Simulation summary

Q: What does PBE give for Co₃GePtSi₃ [No. 146] (+2.4% (0001) biaxial strain)?
A: The lattice parameter a is 6.618 angstrom, the c-axis length is 7.943 angstrom, the crystallographic density D_x is 8.745 g/cm^3, the avg. NN distance r_NN is 2.369 angstrom, the min. Co–1NN distance is 2.345 angstrom and the longest Co–neighbour distance in the first coordination sphere is 2.900 angstrom.

Task: estimate the PBEsol result for CsI₆RbSn [No. 216].
Answer: lattice parameter a 11.51 angstrom, crystallographic density D_x 4.784 g/cm^3, avg. NN distance r_NN 3.136 angstrom, min. I–1NN distance 2.869 angstrom and longest I–neighbour distance in the first coordination sphere 2.869 angstrom

Task: estimate the PBE+D3(BJ) result for GaIn₃Se₄ [No. 156] (-1% (11-20) biaxial strain).
Answer: lattice parameter a 3.938 angstrom, c-axis length 16.43 angstrom, crystallographic density D_x 5.453 g/cm^3, avg. NN distance r_NN 2.608 angstrom, min. Se–1NN distance 2.525 angstrom and longest Se–neighbour distance in the first coordination sphere 2.643 angstrom

Task: estimate the PBE+D3(BJ) result for BiSb₃SeTe₅ [No. 8].
Answer: lattice parameter a 15.13 angstrom, lattice constant b 4.215 angstrom, c-axis length 9.601 angstrom, crystallographic density D_x 7.026 g/cm^3, avg. NN distance r_NN 2.870 angstrom and lattice parameter β (conventional cell) 94.68 degrees

Q: What does PBEsol give for Th2Co17 [R-3m]?
A: The lattice parameter a is 8.243 angstrom, the c-axis length is 11.98 angstrom, the crystallographic density D_x is 10.36 g/cm^3, the avg. NN distance r_NN is 2.412 angstrom, the min. Co–1NN distance is 2.329 angstrom and the longest Co–neighbour distance in the first coordination sphere is 2.955 angstrom.

Experimentally, unstrained GaSe (hexagonal, P63/mmc) has a density of 5.03 g/cm³. Experimentally, unstrained GaSe (β, hexagonal, P63/mmc) has a = 3.742, c = 15.919 Å.
Q: What does PBE+D3(BJ) give for β-GaSe [P63/mmc] (-1% biaxial strain in the (0001) plane)?
A: The lattice parameter a is 3.733 angstrom, the c-axis length is 16.03 angstrom, the crystallographic density D_x is 5.106 g/cm^3, the avg. NN distance r_NN is 2.454 angstrom, the min. Ga–1NN distance is 2.441 angstrom and the longest Ga–neighbour distance in the first coordination sphere is 2.466 angstrom.

Task: estimate the PBEsol result for TiWO5 [Amm2].
Answer: lattice parameter a 3.760 angstrom, lattice constant b 3.801 angstrom, c-axis length 12.67 angstrom, crystallographic density D_x 5.715 g/cm^3, avg. NN distance r_NN 1.884 angstrom and min. W–1NN distance 1.815 angstrom

Task: estimate the PBEsol result for Ba₂CuMoSe₆ [No. 87].
Answer: lattice parameter a 6.434 angstrom, c-axis length 12.18 angstrom, crystallographic density D_x 5.981 g/cm^3 and avg. NN distance r_NN 2.638 angstrom

Q: What does PBE+D3(BJ) give for VW2NbS8 [Pmm2] (-1.6% biaxial strain in the (010) plane)?
A: The lattice parameter a is 3.140 angstrom, the lattice constant b is 11.99 angstrom, the c-axis length is 5.431 angstrom, the crystallographic density D_x is 6.235 g/cm^3, the avg. NN distance r_NN is 2.382 angstrom and the min. S–1NN distance is 2.349 angstrom.

Q: What does PBE give for Al₃O₆Y [No. 12]?
A: The lattice parameter a is 10.78 angstrom, the lattice constant b is 3.286 angstrom, the c-axis length is 6.934 angstrom, the crystallographic density D_x is 3.781 g/cm^3, the avg. NN distance r_NN is 1.845 angstrom and the lattice parameter β (conventional cell) is 108.1 degrees.

Task: estimate the PBEsol result for Co₃Pd₂ [No. 166] (+0.8% (001) biaxial strain).
Answer: lattice parameter a 2.630 angstrom, c-axis length 31.12 angstrom, crystallographic density D_x 10.41 g/cm^3, avg. NN distance r_NN 2.518 angstrom, min. Co–1NN distance 2.395 angstrom and longest Co–neighbour distance in the first coordination sphere 2.633 angstrom

Task: estimate the PBE result for AlInN₄Y₂ [No. 115].
Answer: lattice parameter a 3.736 angstrom, c-axis length 8.721 angstrom, crystallographic density D_x 5.123 g/cm^3, avg. NN distance r_NN 2.136 angstrom, min. Al–1NN distance 1.964 angstrom and longest Al–neighbour distance in the first coordination sphere 1.964 angstrom

Q: What does PBE+U give for Al₄MnO₇ [No. 15]?
A: The lattice parameter a is 12.62 angstrom, the lattice constant b is 8.839 angstrom, the c-axis length is 5.394 angstrom and the lattice parameter β (conventional cell) is 105.8 degrees.

Q: What does r²SCAN give for AgInBi [Imm2]?
A: The lattice parameter a is 3.202 angstrom, the lattice constant b is 4.366 angstrom, the c-axis length is 10.77 angstrom, the crystallographic density D_x is 9.517 g/cm^3, the avg. NN distance r_NN is 3.119 angstrom and the min. Bi–1NN distance is 3.202 angstrom.

Task: estimate the PBEsol result for GeO₈Ti₃ [No. 160] (+1.2% (0001) biaxial strain).
Answer: lattice parameter a 5.897 angstrom, c-axis length 28.23 angstrom, crystallographic density D_x 2.017 g/cm^3, avg. NN distance r_NN 1.779 angstrom, min. Ti–1NN distance 1.793 angstrom and longest Ti–neighbour distance in the first coordination sphere 1.814 angstrom

Q: What does PBE give for RuBiFe2O6 [R3] (at 3 GPa)?
A: The lattice parameter a is 5.326 angstrom, the c-axis length is 14.15 angstrom, the crystallographic density D_x is 7.417 g/cm^3, the avg. NN distance r_NN is 1.991 angstrom and the mean distance d_avg of the 6 nearest atoms from the Ru site is 2.038 angstrom.

Q: What does PBEsol give for Al₂BaO₆Zr [No. 123]?
A: The lattice parameter a is 3.744 angstrom, the c-axis length is 7.460 angstrom, the crystallographic density D_x is 6.010 g/cm^3, the avg. NN distance r_NN is 1.998 angstrom, the min. O–1NN distance is 1.807 angstrom and the longest O–neighbour distance in the first coordination sphere is 1.923 angstrom.

Task: estimate the PBE result for CRe₂SiY [No. 63] (+1% (001) biaxial strain).
Answer: lattice parameter a 3.992 angstrom, lattice constant b 11.04 angstrom, c-axis length 7.203 angstrom, crystallographic density D_x 10.50 g/cm^3, avg. NN distance r_NN 2.216 angstrom and min. Si–1NN distance 2.477 angstrom

Task: estimate the LDA result for Ag₂AuCu₃Sn₂ [No. 6].
Answer: lattice parameter a 4.951 angstrom, lattice constant b 4.458 angstrom, c-axis length 5.670 angstrom, crystallographic density D_x 11.16 g/cm^3, avg. NN distance r_NN 2.720 angstrom and lattice parameter β (conventional cell) 90.49 degrees

Task: estimate the PBE+D3(BJ) result for Hf₂S₆Zr [No. 148] (-1% (0001) biaxial strain).
Answer: lattice parameter a 6.190 angstrom, c-axis length 17.29 angstrom, crystallographic density D_x 5.562 g/cm^3, avg. NN distance r_NN 2.531 angstrom, min. Zr–1NN distance 2.549 angstrom and longest Zr–neighbour distance in the first coordination sphere 2.549 angstrom

Task: estimate the PBE result for GeHf5N8 [I-4] (-2.25% biaxial strain in the (001) plane).
Answer: lattice parameter a 7.398 angstrom, c-axis length 7.578 angstrom, crystallographic density D_x 8.624 g/cm^3, avg. NN distance r_NN 1.983 angstrom, min. Hf–1NN distance 2.025 angstrom and longest Hf–neighbour distance in the first coordination sphere 2.087 angstrom

Q: What does PBE+D3(BJ) give for NbSSe [No. 187]?
A: The lattice parameter a is 3.358 angstrom, the c-axis length is 23.74 angstrom, the crystallographic density D_x is 5.842 g/cm^3, the avg. NN distance r_NN is 2.527 angstrom, the min. Se–1NN distance is 2.580 angstrom and the longest Se–neighbour distance in the first coordination sphere is 2.581 angstrom.

Q: What does PBE give for a free-standing 2D crystal of Ga₃In₃Se₄Te₂?
A: The lattice parameter a is 4.052 angstrom, the lattice constant b is 21.01 angstrom, the avg. NN distance r_NN is 2.588 angstrom and the vertical distance between the top and bottom atoms is 5.386 angstrom.

Q: What does PBE+U give for Fe₃O₄Rb₂ [No. 15]?
A: The lattice parameter a is 15.29 angstrom, the lattice constant b is 6.620 angstrom, the c-axis length is 6.010 angstrom and the lattice parameter β (conventional cell) is 102.0 degrees.

Q: What does PBE give for CaCdLi₄Sn₂ [No. 166]?
A: The lattice parameter a is 4.839 angstrom, the c-axis length is 24.32 angstrom, the crystallographic density D_x is 4.218 g/cm^3 and the avg. NN distance r_NN is 2.855 angstrom.

Task: estimate the PBEsol result for La4TiCAs4 [P-6m2] (at 2 GPa).
Answer: lattice parameter a 9.187 angstrom, c-axis length 4.116 angstrom, crystallographic density D_x 5.051 g/cm^3, avg. NN distance r_NN 2.460 angstrom, min. La–1NN distance 2.468 angstrom and longest La–neighbour distance in the first coordination sphere 2.833 angstrom

Q: What does PBE give for Hf2CrN3 [P-3m1] (+3% biaxial strain in the (0001) plane)?
A: The lattice parameter a is 3.259 angstrom, the crystallographic density D_x is 11.26 g/cm^3, the avg. NN distance r_NN is 2.214 angstrom, the longest Hf–neighbour distance in the first coordination sphere is 2.304 angstrom and the strain component in the direction normal to (0001) is -2.733 %.

Task: estimate the r2SCAN+D3(BJ) result for Ga₄SSe₃ [No. 156].
Answer: lattice parameter a 3.710 angstrom, c-axis length 31.85 angstrom, crystallographic density D_x 4.792 g/cm^3, avg. NN distance r_NN 2.418 angstrom, min. Se–1NN distance 2.443 angstrom and longest Se–neighbour distance in the first coordination sphere 2.444 angstrom

Task: estimate the PBE result for Al₃C₅Hf₃ [No. 194] (-0.5% (0001) biaxial strain).
Answer: lattice parameter a 3.312 angstrom, c-axis length 27.55 angstrom, crystallographic density D_x 8.585 g/cm^3, avg. NN distance r_NN 2.129 angstrom, min. Hf–1NN distance 2.275 angstrom and longest Hf–neighbour distance in the first coordination sphere 2.459 angstrom

Q: What does r²SCAN give for HfMo₃N₆Nb₂ [No. 156]?
A: The lattice parameter a is 2.911 angstrom, the c-axis length is 17.27 angstrom, the crystallographic density D_x is 9.645 g/cm^3, the avg. NN distance r_NN is 2.203 angstrom, the min. Mo–1NN distance is 2.187 angstrom and the longest Mo–neighbour distance in the first coordination sphere is 2.201 angstrom.

Q: What does PBE give for CoMnPdPt [No. 47] (ε_[010] = -0.8%, uniaxial)?
A: The lattice parameter a is 3.759 angstrom, the lattice constant b is 3.812 angstrom, the c-axis length is 3.875 angstrom, the crystallographic density D_x is 12.42 g/cm^3, the avg. NN distance r_NN is 2.677 angstrom and the min. Co–1NN distance is 2.677 angstrom.

In experiments on Zr (P63/mmc) at ambient pressure, the density is 6500 kg/m³ (343 K). In experiments on Zr (α, hexagonal, P63/mmc) at ambient pressure, a = 3.231, c = 5.146 Å.
Q: What does PBEsol give for hcp Zr (pressurized to 2 GPa)?
A: The lattice parameter a is 3.161 angstrom, the c-axis length is 5.095 angstrom, the crystallographic density D_x is 6.872 g/cm^3, the avg. NN distance r_NN is 3.134 angstrom, the min. Zr–1NN distance is 3.134 angstrom and the longest Zr–neighbour distance in the first coordination sphere is 3.161 angstrom.